DFT results

intermetallic YPdAl5 (space group P4/mmm, #123), neutral Vac(Al) defect (12-fold site), cell size N_atoms = 28 by r2SCAN => mean outward shift of the defect site's first shell of neighbours -0.012 Å, largest shift of a host atom 0.033 Å